DFT results

With DFT-PBEsol, we obtain for the (10-10) surface of Mo3CrN4 (space group P-3m1) (12.2 Å film) (remark: doubtful) an electronic DOS in a window of about ±0.2 eV centered on the Fermi energy of 0.593 states/eV per atom.

With SevenNet-l3i5 (machine-learned potential), we obtain for In substituting for Ti in ScTiN2 (space group Pmmn) (1 in 8) a substitution energy E<sub>sub</sub> of 5.0 eV.